DFT results

SrCoO6I (P312) (on the lattice of SrRhO6I) was studied in PBEsol+U (remark: without LO-TO splitting), where its top optical phonon equals 658 cm-1. AsGaInN (No. 31) was studied in PET-OMat-S (machine-learned potential) (remark: without LO-TO splitting), where its top optical phonon equals 519 cm-1. ordered K2Se0.5Te0.5 (No. 123) was studied in DFT-PBEsol (remark: without LO-TO splitting), where its top optical phonon equals 145 cm-1. InBrCl2 (P1) was studied in r²SCAN+D3(BJ) (remark: without LO-TO splitting), where its top optical phonon equals 277 cm-1. Mg4SeTe3 (Cmmm) was studied in DFT-PBEsol (remark: without LO-TO splitting), where its top optical phonon equals 306 cm-1. Cl2MoO2 (No. 9) was studied in rVV10 (remark: without LO-TO splitting), where its top optical phonon equals 925 cm-1. D0a NbNi3 was studied in DFT-PBEsol (remark: without LO-TO splitting), where its top optical phonon equals 271 cm-1. Within BLYP, beta-cristobalite AlO4P (No. 216) (remark: without LO-TO splitting) is found to have a top optical phonon of 1135 cm-1. Within DFT-HSE06, La3Tl2Ga (P-3m1) (remark: without LO-TO splitting) is found to have a top optical phonon of 128 cm-1. AuNiSbSn (No. 156) was studied in MACE-MPA-0 (machine-learned potential) (remark: without LO-TO splitting), where its top optical phonon equals 191 cm-1. Within PET-OMat-S (machine-learned potential), ordered In0.25Al0.75P0.25Sb0.75 (No. 25) (remark: without LO-TO splitting) is found to have a top optical phonon of 356 cm-1. Mg2Ti (No. 191) was studied in MACE-MPA-0 (machine-learned potential) (remark: without LO-TO splitting), where its top optical phonon equals 275 cm-1.